DFT results

r²SCAN+U gives CrCs<sub>3</sub>F<sub>6</sub> in C2/m a calculated band gap of 4.24 eV.
r2SCAN predicts that Zr<sub>4</sub>CSb<sub>2</sub>P in P-3m1 has an elastic constant (C11) of 164 GPa, an elastic constant (C12) of 101 GPa, an elastic constant (C13) of 113 GPa, an elastic constant (C33) of 213 GPa, an elastic constant (C44) of 115 GPa and an elastic constant (C14) of 11.8 GPa.